Compound  Symmetry  System  Method  Remark  Substitution energy E_sub [eV]
Au2Pd9Pt  P4/mmm  Cu(Pd) defect (site 2 of 4), 1 in 18  PBEsol  -  -0.16
SrSnO3  Imma  V substituting for Sn, 1 in 6  WC  doubtful: it includes the strain energy of another functional's geometry  -2.54